DFT results

Compound; Symmetry; Case; Theory; Result
Mg2Rh3Zn; Cmmm; (001) surface, ending in half a plane of Rh over Mg2Zn; DFT (r2SCAN); work function Φ 4.01 eV
tetragonal BaAu2Sn2; #129; (100) surface, BaAu2Sn2 termination above BaAu2Sn2; DFT (r2SCAN); work function Φ 3.77 eV
orthorhombic BaMgO2; #63; Mg vacancy defect (Vac(Mg)); r²SCAN with HSE06 band edges; "zero-phonon line (ZPL) for electron capture at q = -1 3.10 eV; reorganization energy for electron capture by the q = -1 defect 0.88 eV; average vibrational quantum for electron capture by a centre of charge -1 41 meV; lower-bound estimate of the Huang–Rhys parameter S for electron trapping in charge state -1 21.4; classical electron capture barrier for charge state -1 1.39 eV; emission maximum assuming radiative electron capture by a center of charge -1 2.22 eV"
cubic YPd2Bi; #225; (110) surface, YPd2Bi termination above YPd2Bi; DFT (r2SCAN); average surface stress (f_xx + f_yy)/2 (positive in tension) 1.8 N/m